| Crystal | Symmetry | Case | Theory | Remark | Result |
|---|---|---|---|---|---|
| CrGa4 | Im-3m | neutral Ga vacancy, 25-atom cell | HSE06 | - | density of states within about 0.4 eV of the Fermi energy 0.206 states/eV per atom |
| MgRh4In3 | I4/mmm | Tl substituting for In (site 1 of 2), 16.7% Tl | r2SCAN | - | density of states within about 0.4 eV of the Fermi energy 0.252 states/eV per atom |
| ScPd6PbGe | #174 | - | WC | - | density of states within about 0.4 eV of the Fermi energy 0.346 states/eV per atom |
| LuIr3B2 | #191 | Sc_{Lu} center, 1 in every 6 substituted | r2SCAN+SOC | - | density of states within about 0.4 eV of the Fermi energy 0.316 states/eV per atom |
| Ca3TlN | #221 | Ca_{i}^{0} center, supercell of 40 atoms | MVS | - | density of states within about 0.4 eV of the Fermi energy 0.565 states/eV per atom |
| Sc4Cu4Al4InSn3 | #71 | - | PBEsol | - | density of states within about 0.4 eV of the Fermi energy 0.398 states/eV per atom; Hill shear modulus 59.43 GPa; VRH-averaged elastic modulus E 147.1 GPa; max. Γ phonon freq. (computed cell) 335.0 cm-1; formation energy referenced to the Pmmm phases of ScCuAlSn and ScCuAlIn -4.532 meV/atom; ν_VRH 0.238 |
| Ba2IrMnO6 | #225 | V_{Ir}^{0} center, supercell of 40 atoms | r2SCAN-L | doubtful: the cells may be in different spin or electronic states, so their differences needn't come from the stated change | density of states within about 0.4 eV of the Fermi energy 0.524 states/eV per atom; spin polarisation in the vicinity of the Fermi level 54.64 %; total spin moment m_s of the cell 19.75 Bohr magnetons |
| Ba6PtSb2 | #157 | - | r2SCAN | - | density of states within about 0.4 eV of the Fermi energy 0.891 states/eV per atom |
| MoPt3Ni3 | #176 | Pd_{Ni} center, 1 in every 12 substituted | PBEsol | - | density of states within about 0.4 eV of the Fermi energy 0.985 states/eV per atom |
| Ba2AgAuAs2 | P-6m2 | neutral Ba vacancy, 24-atom cell | r2SCAN | - | density of states within about 0.4 eV of the Fermi energy 0.331 states/eV per atom |
| Ca2Cu3ZnGa4 | P-4m2 | - | optB88-vdW | - | density of states within about 0.4 eV of the Fermi energy 0.409 states/eV per atom |
| ordered Sc1.5In0.5N | #194 | C_{N} center, 1 in every 12 substituted | PBEsol | doubtful | density of states within about 0.4 eV of the Fermi energy 0.357 states/eV per atom |
| ordered Hf1.25Zr0.75N | #8 | - | PBEsol | - | density of states within about 0.4 eV of the Fermi energy 0.706 states/eV per atom; Hill shear modulus 74.88 GPa; VRH-averaged elastic modulus E 196.3 GPa; max. Γ phonon freq. (computed cell) 521.3 cm-1; formation energy referenced to the P-3m1 phases of Hf2N and Zr2N -1.421 meV/atom; ν_VRH 0.311 |
| Pd5ZnSe | #123 | Cl_{Se} center, 1 in every 4 substituted | MS0 | - | density of states within about 0.4 eV of the Fermi energy 0.424 states/eV per atom |
| TiAl3-type TaPd3 | - | Lu_{Pd} center (site 1 of 2), 1 in every 27 substituted | r2SCAN | - | density of states within about 0.4 eV of the Fermi energy 0.446 states/eV per atom |
| Co4Ni3Cu3 | #156 | Pt_{Ni} center (site 1 of 3), dopant: Pt, 16.7% | HSEsol | - | density of states within about 0.4 eV of the Fermi energy 0.419 states/eV per atom; spin polarisation in the vicinity of the Fermi level -46.54 %; total spin moment m_s of the cell 19.95 Bohr magnetons; largest atomic spin magnetic moment 2.170 Bohr magnetons |
| Sc3N2 | P-3m1 | neutral Sc vacancy (3-fold site), 35-atom cell | PBEsol | - | density of states within about 0.4 eV of the Fermi energy 0.429 states/eV per atom |
| Zr4RhGa | #97 | - | rev-vdW-DF2 | - | density of states within about 0.4 eV of the Fermi energy 1.070 states/eV per atom |
| Ti5Se4 | I4/m | Hf substituting for Ti (7-fold site), 1 in 15 | HSE06 | - | density of states within about 0.4 eV of the Fermi energy 0.534 states/eV per atom |
| NbCoNiAl | #216 | - | PBEsol | - | density of states within about 0.4 eV of the Fermi energy 0.914 states/eV per atom; spin polarisation in the vicinity of the Fermi level -17.55 %; largest atomic spin magnetic moment 0.500 Bohr magnetons |
| IrAg2Zn5 | #12 | - | HSE06 | - | density of states within about 0.4 eV of the Fermi energy 0.244 states/eV per atom |
| YAsTe | #129 | V_{Y}^{0} center, supercell of 48 atoms | MS-PBEl | doubtful: the cells may differ in a second way, such as a distortion that only some of them made, so their differences needn't come from the stated change | density of states within about 0.4 eV of the Fermi energy 0.359 states/eV per atom |
| Sc3Sn4Si | #174 | - | OFR2 | - | density of states within about 0.4 eV of the Fermi energy 0.597 states/eV per atom |
| ScZrSi | #129 | Sc_{Zr}^{0} center, supercell of 24 atoms | HSE03 | - | density of states within about 0.4 eV of the Fermi energy 0.554 states/eV per atom |